Calculated properties

We ran r2SCAN on N_O-V_O in beta-gallium oxide (4-fold Ga-coordinated O site (mean distance 2.01 Å) and 3-fold Ga-coordinated O site (mean distance 1.87 Å), total magnetic moment 0 μB for q = +3 and 1 μB for q = +2) (remark: the pair isn't bound at some charges; one charge would lose its carrier to a band; this method missed its lab check) and found that its transition level above valence band (+3/+2) is -0.01 eV and its transition level below conduction band (+3/+2) is 3.03 eV.

We ran PBEsol on r2SCAN+rVV10 geometries on the short-circuited Mo(110)/Pca2_1-HfO₂(001)/Mo(110) heterostructure (8 cation planes thick, bcc Mo strained to fit the film, abrupt single-domain model, polarization counted from cubic fluorite, with 1/2 O added and 1/2 H added for each outermost cation at its top interface, polarized away from the top interface) (remark: the same calculation in HSE06 missed its lab check) and found that its electron barrier (interface that the polarization points away from) is 1.63 eV, its electron barrier (interface that the polarization points toward) is 2.07 eV, its hole barrier (interface that the polarization points away from) is 2.76 eV and its hole barrier (interface that the polarization points toward) is 2.33 eV.

When the reaction N-WF3(NH2)2* + NH3 → N-WF2(NH2)3* + HF (co-reactant's ligand exchange; following N-H* + WF6 → N-WF5* + HF and then N-WF5* + NH3 → N-WF4(NH2)* + HF and then N-WF4(NH2)* + NH3 → N-WF3(NH2)2* + HF; the grafted W is bonded to one N of the surface; one surface proton has also moved) on (0001) surface of β-Si₃N₄ covered with NH₂ (6.0 nm⁻²) and NH (6.0 nm⁻²) (1.50 nm² surface cell) is calculated with HSE06-D3(BJ)//r2SCAN+rVV10 with a ωB97M-V cluster correction (remark: not checked against measurements), the reaction energy (from the separated reactants to the separated products) is 1.29 eV, the reaction energy (from the separated reactants to the adsorbed products, before desorption) is -0.02 eV and the desorption energy of the gaseous product is 1.31 eV.

We ran harmonic transition-state theory on r2SCAN+rVV10//rev-vdW-DF2 on the reaction CoCp(CO)* → Co(CO)* + (Cp)* on Co/Si-terminated CoSi2(110) (remark: the same calculation in rev-vdW-DF2 missed its lab check on barriers; the path may rise further; only an estimate, as no saddle converged) and found that its log10 of the forward rate constant in s⁻¹ (200 °C) is -5.7, its log10 of the forward rate constant in s⁻¹ (300 °C) is -2.4, its log10 of the forward rate constant in s⁻¹ (400 °C) is 0.0 and its log10 of the backward rate constant in s⁻¹ (300 °C, per site at unit coverages) is -9.0.

We ran r2SCAN on a Zn atom (bonded to 4 O at 1.93 to 2.11 Å) in amorphous InZnO_x (In/Zn = 5/1) (undefected host, quenched structure no. 5) (remark: such values missed their lab check; a learned potential made the glass) and found that its quadrupole coupling C_Q of ⁶⁷Zn is 13.7 MHz and its field-gradient asymmetry η is 0.51.

We ran HISS on C_O accompanied by added H near the interface of an a-SiO₂ layer on a-InGaZnO₄ (model #2) (6.6 Å into the a-InGaZnO₄ from interface 1) (remark: one site in one model; the glass itself may hold the carrier; the passivant doesn't stay bonded at the defect; includes a wider rearrangement of the stack; an unsure charge correction; its depth differs with its charge; the same calculation in HSE06 missed its lab check) and found that its transition level above valence band of amorphous InGaZnO4 (+7/-1) is 3.14 eV.

We ran RPBE+D4 on Cl diffusion along the coincidence interface of Ir(111) with two sheets of graphene (supercell with 13:16 surface unit cells, rotation angle 13.9°, in-plane strains in graphene of -0.5% and -0.5%) (remark: the same calculation in r2SCAN missed its lab check; an idealized interface; its electronic state is unsure; its dispersion energy is unsure) and found that its segregation energy from its most stable site in bulk Ir (negative if bound) is -4.48 eV.

We ran HSE06 on r2SCAN+rVV10 geometries on wurtzite AlN with 16.7% Ca and 16.7% Si on the cation sublattice ((0001)-oriented film at -1% biaxial strain, single Al₃₂Ca₈Si₈N₄₈ special quasirandom structure, lowest unconstrained polarization-switching path found for 48 formula units) (remark: not checked against measurements) and found that its switching barrier is 68.5 meV per formula unit.

When solid Gd(bipy)(C6H9O2)3 (C6H9O2 has SMILES CCC(=O)C=C(C)[O-]) (hypothetical molecular crystal built by substitution into the Er analogue's structure, P21/c, 4 f.u. per primitive cell) is calculated with PBE0-D4//rev-vdW-DF2 (remark: the same calculation in rev-vdW-DF2 missed its lab check on differences between like compounds), the static sublimation energy (no vibrations) is 195.7 kJ/mol, the sublimation enthalpy at 298 K (estimated as the static energy minus 2RT) is 190.8 kJ/mol and the D4 dispersion part of the static sublimation energy is 194.4 kJ/mol.

When gaseous AlMe2(OH) (name: hydroxodimethylaluminium) is calculated with binary-encounter-Bethe (BEB) theory on G0W0 levels//ωB97X-D3(BJ) (remark: this method missed its lab check), the peak total electron-impact ionization cross section is 11.5 Å².

When thermal ALD of CuAl on Al/Cu-terminated η2-CuAl(001) (axes b < c < a) from [Cu(Me-amd)]2, then AlCl3, then H2 (doses: 10 Pa for 2 s then 100 Pa for 10 s then 100 Pa for 10 s, with 5 s purges, Me-amd: N,N'-dimethylacetamidinate) is calculated with a mean-field microkinetic model on r2SCAN+rVV10//rev-vdW-DF2 (worse than guessing on published processes) (remark: this model missed its lab check; growth from the precursor alone may be false; the precursor already loosens a ligand as it lands; the model has no sink for the precursor's carbon, so any that stays limits growth; saturation is unsure, as dense layers rebuild the surface; no growth of CuAl, with solid AlN favoured; that may be false, as this functional puts deposition too far uphill), the net Al growth per cycle (100 °C) is 0.00 atoms/nm² and the net Cu growth per cycle (100 °C) is 0.0081 atoms/nm².

We ran r2SCAN on orthorhombic Ag₃Sn (space group Pmmn, #59) (D0a structure, axes b < c < a) and found that its lattice constant a is 6.041 Å, its lattice constant b is 4.814 Å and its lattice constant c is 5.190 Å. In experiments on it, a = 2.99, c = 4.81 Å (on the paper's own axes).